Computed values

We ran PBEsol on ZrHfSi2 [Pmmn] and found that its mass density is 7.756 g/cc, its average nearest-neighbor distance ⟨d_NN⟩ is 2.705 Å, its lattice constant a is 3.871 Å, its b-axis lattice constant is 7.546 Å, its lattice constant c is 4.778 Å and its mean distance d_avg of the 10 nearest atoms from the Hf site is 2.881 Å.
When VTiSi2 [Cmmm] is calculated with PBE, the mass density is 4.657 g/cc, the average nearest-neighbor distance ⟨d_NN⟩ is 2.523 Å, the lattice constant a is 3.470 Å, the b-axis lattice constant is 4.265 Å, the lattice constant c is 7.466 Å and the mean distance d_avg of the 12 nearest atoms from the V site is 2.678 Å.
When MnNiAg2 [P4/mmm] is calculated with LDA, the mass density is 9.829 g/cc, the average nearest-neighbor distance ⟨d_NN⟩ is 2.629 Å, the lattice constant a is 3.189 Å, the lattice constant c is 5.470 Å and the mean distance d_avg of the 12 nearest atoms from the Ag site is 2.746 Å.
We ran PBEsol on Au2ZnSnS4 [I-42m] and found that its mass density is 6.636 g/cc, its average nearest-neighbor distance ⟨d_NN⟩ is 2.390 Å, its lattice constant a is 5.537 Å, its lattice constant c is 11.53 Å and its mean distance d_avg of the 4 nearest atoms from the S site is 2.432 Å.
When CaMn4O8 [R-3m] is calculated with PBEsol, the mass density is 4.267 g/cc, the average nearest-neighbor distance ⟨d_NN⟩ is 1.945 Å, the lattice constant a is 5.608 Å, the lattice constant c is 16.62 Å and the mean distance d_avg of the 6 nearest atoms from the Mn site is 1.916 Å.
When MoSSe [P63mc] is calculated with PBE+D3(BJ), the mass density is 6.234 g/cc and the average nearest-neighbor distance ⟨d_NN⟩ is 2.443 Å.
When Ni3AuSn2 [P-3m1] is calculated with PBE, the mass density is 11.03 g/cc, the average nearest-neighbor distance ⟨d_NN⟩ is 2.626 Å, the lattice constant a is 4.389 Å, the lattice constant c is 5.509 Å and the mean distance d_avg of the 14 nearest atoms from the Sn site is 2.914 Å.
When NaY2CuS4 [Cmcm] is calculated with PBEsol, the mass density is 3.900 g/cc, the average nearest-neighbor distance ⟨d_NN⟩ is 2.530 Å, the lattice constant a is 3.854 Å, the b-axis lattice constant is 12.88 Å, the lattice constant c is 13.47 Å and the mean distance d_avg of the 6 nearest atoms from the Na site is 2.997 Å.
When ZrGe2SiO8 [P3] is calculated with PBE, the mass density is 2.718 g/cc, the average nearest-neighbor distance ⟨d_NN⟩ is 1.718 Å, the lattice constant a is 5.402 Å, the lattice constant c is 9.493 Å and the mean distance d_avg of the 4 nearest atoms from the Zr site is 1.956 Å.
When HfZrWN3 [P3m1] is calculated with PBE, the mass density is 12.16 g/cc, the average nearest-neighbor distance ⟨d_NN⟩ is 2.225 Å, the lattice constant a is 3.185 Å, the lattice constant c is 7.702 Å and the mean distance d_avg of the 6 nearest atoms from the W site is 2.197 Å.
We ran PBE on RePtNiGa [F-43m] (remark: not the ground state) and found that its mass density is 14.77 g/cc, its average nearest-neighbor distance ⟨d_NN⟩ is 2.650 Å, its lattice constant a is 6.120 Å and its mean distance d_avg of the 8 nearest atoms from the Re site is 2.650 Å.
When LiMgSn [P63/mmc] is calculated with PBE, the mass density is 3.738 g/cc, the average nearest-neighbor distance ⟨d_NN⟩ is 2.952 Å, the lattice constant a is 4.939 Å, the lattice constant c is 6.306 Å and the mean distance d_avg of the 3 nearest atoms from the Mg site is 2.852 Å.
When Mg6S4SeTe [P3m1] is calculated with PBEsol, the mass density is 2.692 g/cc, the average nearest-neighbor distance ⟨d_NN⟩ is 2.482 Å, the lattice constant a is 4.114 Å, the lattice constant c is 20.23 Å and the mean distance d_avg of the 4 nearest atoms from the Mg site is 2.527 Å.
We ran PBE on TiSiO4 [F-43m] and found that its mass density is 1.859 g/cc, its average nearest-neighbor distance ⟨d_NN⟩ is 1.660 Å, its lattice constant a is 7.937 Å and its mean distance d_avg of the 4 nearest atoms from the Ti site is 1.806 Å.
We ran PBEsol on Ba2PSbO6 [Fm-3m] and found that its mass density is 6.633 g/cc, its average nearest-neighbor distance ⟨d_NN⟩ is 2.032 Å, its lattice constant a is 8.063 Å and its mean distance d_avg of the 6 nearest atoms from the P site is 1.760 Å.
We ran rev-vdW-DF2 on ZnSnSe2 [P-6m2] and found that its mass density is 4.593 g/cc, its average nearest-neighbor distance ⟨d_NN⟩ is 2.575 Å, its lattice constant a is 4.015 Å, its lattice constant c is 17.72 Å and its mean distance between the Se site and its first-shell neighbors is 2.610 Å.
When InAl2BN4 [Pm] is calculated with PBE, the mass density is 4.575 g/cc, the average nearest-neighbor distance ⟨d_NN⟩ is 1.764 Å, the lattice constant a is 5.045 Å, the b-axis lattice constant is 3.132 Å, the lattice constant c is 5.414 Å and the angle β between the conventional lattice vectors a and c is 91.55 °.
We ran PBEsol on Fe3Pt2 [I4/mmm] and found that its mass density is 14.42 g/cc, its average nearest-neighbor distance ⟨d_NN⟩ is 2.489 Å, its lattice constant a is 2.815 Å, its lattice constant c is 16.21 Å and its mean distance d_avg of the 8 nearest atoms from the Pt site is 2.693 Å.
We ran PBEsol on ScZn2Se3F [P-6m2] and found that its mass density is 5.997 g/cc, its average nearest-neighbor distance ⟨d_NN⟩ is 2.482 Å, its lattice constant a is 3.729 Å, its lattice constant c is 9.926 Å and its mean distance between the Se site and its first-shell neighbors is 2.769 Å.
We ran r2SCAN on K3Au3Bi2 [P-6m2] and found that its mass density is 7.786 g/cc, its average nearest-neighbor distance ⟨d_NN⟩ is 3.036 Å, its lattice constant a is 5.341 Å, its lattice constant c is 9.722 Å and its mean distance between the Au site and its first-shell neighbors is 3.380 Å.
We ran PBEsol on Li4GaH4 [I4/m] and found that its mass density is 1.937 g/cc, its average nearest-neighbor distance ⟨d_NN⟩ is 1.962 Å, its lattice constant a is 6.750 Å, its lattice constant c is 3.821 Å and its mean distance d_avg of the 4 nearest atoms from the Ga site is 2.334 Å.
We ran PBE on InGaNAs [R3m] and found that its mass density is 5.768 g/cc, its average nearest-neighbor distance ⟨d_NN⟩ is 2.158 Å, its lattice constant a is 3.813 Å, its lattice constant c is 18.76 Å and its mean distance d_avg of the 4 nearest atoms from the N site is 2.210 Å.
We ran PBE on Sr2RuHfO6 [P4/mmm] and found that its mass density is 6.848 g/cc, its average nearest-neighbor distance ⟨d_NN⟩ is 2.174 Å, its lattice constant a is 4.059 Å, its lattice constant c is 8.106 Å and its mean distance d_avg of the 4 nearest atoms from the Ru site is 2.007 Å.
When BaCo2Bi2O [P4/mmm] is calculated with PBE, the mass density is 8.396 g/cc, the average nearest-neighbor distance ⟨d_NN⟩ is 2.527 Å, the lattice constant a is 3.833 Å, the lattice constant c is 9.279 Å and the mean distance d_avg of the 2 nearest atoms from the Co site is 1.916 Å.